Crystal, Space group, System, Theory, Frequency of the lowest optical phonon at the zone's centre by r2SCAN with dispersion forces (negative if imaginary) [cm⁻¹], Highest phonon at Γ without the LO shift by r2SCAN [cm⁻¹], Lowest phonon among the waves that double the cell (negative if imaginary) by r2SCAN [cm⁻¹], "Most imaginary phonon (negative, or 0 if there is none) by r2SCAN [cm⁻¹]", Top of the phonon spectrum by r2SCAN [cm⁻¹], Mean phonon frequency by r2SCAN [cm⁻¹]
KBaP, F-43m, element: Ba, "r2SCAN+rVV10, harmonic", 117, 183, 58, 0, 240, 124
CsICl, I4/mmm, element: Cs, "r2SCAN+rVV10, harmonic", 21, 193, 10, 0, 203, 83